Relaxed structures from a DFT study of Tc on Ge's site in GeO2 (P42/mnm)

They can include metastable forms, forms that only their symmetry keeps from distorting, and reference structures, such as a clean host or a free molecule. Many lattices were held, and may come from another functional. Learned potentials proposed many of the starting structures, and made any amorphous part.

A supercell with the defect (47 Ge, 96 O and 1 Tc atoms, charge +1, net moment 2 μB), relaxed in HSE06:
144
Lattice="0 8.8233 8.6103 8.8233 0 -8.6103 0 8.8233 -8.6103" pbc="T T T"
O 7.472 7.474 -14.347
O 7.972 5.271 -12.916
Ge 6.62 6.621 -12.903
O 5.268 7.971 -12.914
O 7.97 9.676 -12.894
Ge 6.616 11.031 -12.911
Ge 8.822 4.412 -11.482
O 7.471 7.471 -11.471
Ge 4.41 8.824 -11.481
O 5.759 10.178 -11.477
O 7.469 11.887 -11.477
Ge 8.822 13.237 -11.481
O 7.97 5.259 -10.044
Ge 6.616 6.616 -10.042
O 5.258 7.971 -10.044
O 3.541 9.678 -10.042
O 7.967 9.679 -10.037
Ge 6.616 11.031 -10.044
O 5.264 12.383 -10.044
O 7.968 14.105 -10.042
O 7.476 3.047 -8.611
Ge 4.412 4.412 -8.61
O 5.76 5.761 -8.611
O 3.047 7.475 -8.61
O 7.468 7.468 -8.61
Ge 4.413 8.825 -8.61
O 5.757 10.18 -8.611
O 7.467 11.889 -8.611
Ge 8.821 13.233 -8.61
Ge 6.584 2.239 -7.171
O 5.26 3.564 -7.174
O 3.562 5.261 -7.175
O 7.97 5.257 -7.176
Ge 2.232 6.592 -7.163
Ge 6.616 6.616 -7.179
O 5.26 7.97 -7.177
O 3.544 9.676 -7.176
O 7.967 9.679 -7.184
Ge 6.615 11.031 -7.178
Ge 2.233 11.05 -7.152
O 5.262 12.385 -7.177
O 7.97 14.102 -7.176
Ge 6.596 15.413 -7.152
O 7.963 0.859 -7.139
O 0.874 7.95 -7.109
O 7.472 7.47 -5.75
O 5.764 1.354 -5.739
O 3.061 3.06 -5.744
O 7.47 3.058 -5.74
Ge 4.411 4.413 -5.731
O 1.361 5.755 -5.732
O 5.762 5.763 -5.744
O 3.069 7.462 -5.732
Ge 0.011 8.812 -5.679
Ge 4.412 8.822 -5.738
O 1.349 10.176 -5.737
O 5.756 10.181 -5.746
O 3.063 11.886 -5.727
O 7.466 11.89 -5.747
Ge 4.409 13.237 -5.74
O 5.76 14.585 -5.727
O 5.267 3.557 -4.305
O 3.56 5.262 -4.301
O 7.97 5.267 -4.306
Ge 2.214 6.609 -4.296
Ge 6.621 6.62 -4.317
O 0.861 7.963 -4.275
O 5.272 7.973 -4.305
O 3.551 9.674 -4.305
O 7.963 9.683 -4.335
Ge 2.202 11.027 -4.293
Ge 6.609 11.037 -4.315
O 0.853 12.38 -4.304
O 5.263 12.384 -4.309
O 3.556 14.09 -4.305
O 3.064 3.062 -2.883
Ge 4.414 4.41 -2.871
O 1.357 5.756 -2.864
O 5.761 5.761 -2.883
O 3.067 7.466 -2.864
O 7.475 7.471 -2.873
Ge 4.412 8.825 -2.872
Ge 8.812 8.835 -2.932
O 1.352 10.176 -2.861
O 5.754 10.185 -2.879
O 3.061 11.884 -2.867
O 7.463 11.892 -2.879
Ge 4.413 13.234 -2.879
O 1.353 14.588 -2.871
O 5.762 14.586 -2.867
O 3.059 16.293 -2.871
Ge 0.001 8.823 -2.846
Ge 2.227 2.233 -1.459
Ge 6.59 6.596 -1.459
O 7.949 9.697 -1.501
O 0.86 16.788 -1.471
O 0.853 3.545 -1.434
O 3.561 5.261 -1.434
Ge 2.208 6.615 -1.432
O 0.856 7.968 -1.426
O 5.279 7.971 -1.434
O 3.564 9.676 -1.433
Ge 2.207 11.03 -1.432
Ge 6.592 11.054 -1.447
O 0.853 12.39 -1.434
O 5.261 12.386 -1.435
O 3.564 14.082 -1.436
Ge 2.239 15.407 -1.44
Tc 0 0 0
O 1.353 1.354 0
O 3.057 3.057 0
Ge 0.002 4.413 0
Ge 4.412 4.412 0
O 1.356 5.758 0.001
O 5.766 5.767 0
O 3.066 7.466 0.001
O 7.47 7.469 0
Ge 0 8.823 0
Ge 4.41 8.821 0
O 1.355 10.179 0
O 5.776 10.172 -0.001
O 3.064 11.886 0
O 1.347 14.6 0.001
O 0.855 3.542 1.432
O 3.559 5.263 1.434
Ge 2.207 6.616 1.434
O 0.856 7.968 1.427
O 5.282 7.969 1.432
O 3.566 9.676 1.434
Ge 2.207 11.031 1.432
O 0.854 12.388 1.434
Ge 0 8.824 2.846
Ge 0.001 4.41 2.871
O 1.354 5.76 2.867
O 3.064 7.468 2.867
Ge 4.413 8.822 2.871
O 1.352 10.175 2.861
Ge 0.002 13.235 2.872
Ge 2.208 6.616 4.3
O 0.853 7.971 4.283
O 3.555 9.676 4.304
Ge 2.203 11.026 4.293
O 0.851 12.375 4.305
O 1.352 10.173 5.737

A supercell with the defect (47 Ge, 96 O and 1 Tc atoms, charge +1), relaxed in HSE06:
144
Lattice="0 8.8233 8.6103 8.8233 0 -8.6103 0 8.8233 -8.6103" pbc="T T T"
O 7.468 7.468 -14.342
O 7.97 5.268 -12.913
Ge 6.619 6.619 -12.9
O 5.267 7.97 -12.913
O 7.967 9.68 -12.883
O 7.47 7.47 -11.468
Ge 4.409 8.823 -11.482
O 5.756 10.181 -11.474
O 7.466 11.891 -11.474
O 7.971 5.255 -10.043
Ge 6.616 6.616 -10.041
O 5.255 7.972 -10.043
O 3.538 9.678 -10.043
O 7.967 9.68 -10.035
Ge 6.615 11.032 -10.042
O 5.261 12.385 -10.042
O 7.969 14.109 -10.043
O 7.481 3.04 -8.61
Ge 4.412 4.411 -8.61
O 5.761 5.761 -8.61
O 3.04 7.481 -8.61
O 7.468 7.468 -8.61
Ge 4.41 8.825 -8.61
O 5.755 10.181 -8.61
O 7.466 11.891 -8.61
Ge 8.821 13.236 -8.61
Ge 6.597 2.226 -7.167
O 5.263 3.56 -7.176
O 3.561 5.263 -7.177
O 7.971 5.255 -7.177
Ge 2.226 6.597 -7.167
Ge 6.616 6.616 -7.18
O 5.255 7.971 -7.177
O 3.538 9.678 -7.178
O 7.967 9.679 -7.186
Ge 6.615 11.032 -7.179
O 5.261 12.385 -7.178
O 7.969 14.109 -7.178
O 7.964 0.859 -7.115
O 0.859 7.964 -7.115
Ge 2.231 11.055 -7.146
Ge 6.591 15.415 -7.146
O 7.47 7.47 -5.753
O 5.763 1.354 -5.734
O 3.061 3.061 -5.747
O 7.469 3.061 -5.734
Ge 4.412 4.411 -5.736
O 1.354 5.763 -5.734
O 5.762 5.762 -5.747
O 3.06 7.469 -5.734
Ge 0 8.823 -5.673
Ge 4.408 8.823 -5.739
O 1.355 10.178 -5.731
O 5.756 10.18 -5.747
O 3.066 11.889 -5.725
O 7.466 11.891 -5.747
Ge 4.411 13.235 -5.737
O 5.757 14.581 -5.725
Ge 6.612 2.211 -4.297
O 5.265 3.559 -4.306
O 3.559 5.265 -4.306
O 7.97 5.268 -4.307
Ge 2.211 6.612 -4.297
Ge 6.619 6.619 -4.321
O 0.856 7.967 -4.273
O 5.267 7.97 -4.308
O 3.556 9.676 -4.303
O 7.967 9.68 -4.338
Ge 2.204 11.028 -4.289
Ge 6.612 11.034 -4.314
O 0.853 12.379 -4.303
O 5.265 12.382 -4.304
O 3.559 14.088 -4.304
Ge 2.211 15.435 -4.313
O 3.066 3.066 -2.886
Ge 0 4.409 -2.872
Ge 4.412 4.412 -2.873
O 1.357 5.756 -2.864
O 5.757 5.758 -2.886
O 3.067 7.466 -2.864
O 7.468 7.468 -2.879
Ge 4.414 8.824 -2.872
O 1.353 10.177 -2.858
O 5.762 10.177 -2.876
O 3.061 11.885 -2.864
O 7.469 11.884 -2.877
Ge 0 13.238 -2.872
Ge 4.412 13.235 -2.875
O 1.354 14.586 -2.876
O 5.762 14.585 -2.864
O 3.061 16.292 -2.876
Ge 0 8.823 -2.842
Ge 2.231 2.232 -1.465
Ge 6.592 6.592 -1.465
O 7.964 9.683 -1.496
O 0.859 16.787 -1.495
O 0.854 3.538 -1.432
O 3.562 5.262 -1.432
Ge 2.208 6.615 -1.432
O 0.856 7.967 -1.425
O 5.285 7.969 -1.433
O 3.568 9.675 -1.433
Ge 2.207 11.031 -1.43
Ge 6.597 11.049 -1.444
O 0.852 12.392 -1.433
O 5.263 12.383 -1.434
O 3.561 14.086 -1.434
Ge 2.227 15.42 -1.444
Tc 0 0 0
O 1.338 1.339 0
O 3.05 3.051 0
Ge 0.002 4.411 0
Ge 4.412 4.412 0
O 1.357 5.755 0
O 5.772 5.773 0
O 3.068 7.466 0
O 7.485 7.485 0
Ge 0 8.823 0
Ge 4.413 8.821 0
O 1.355 10.179 0
O 5.783 10.165 0
O 3.063 11.886 0
O 1.342 14.606 0
O 0.854 3.538 1.432
O 3.562 5.262 1.432
Ge 2.208 6.615 1.432
O 0.856 7.967 1.425
O 5.285 7.969 1.432
O 3.568 9.675 1.433
Ge 2.207 11.031 1.43
O 0.852 12.392 1.433
Ge 0 8.823 2.843
Ge 0 4.409 2.872
O 1.357 5.756 2.864
O 3.067 7.466 2.864
Ge 4.414 8.823 2.872
O 1.353 10.177 2.858
Ge 0 13.238 2.872
O 0.856 7.967 4.273
O 3.556 9.676 4.303
Ge 2.204 11.028 4.289
O 0.853 12.379 4.303
Ge 0 8.823 5.674
O 1.355 10.179 5.731
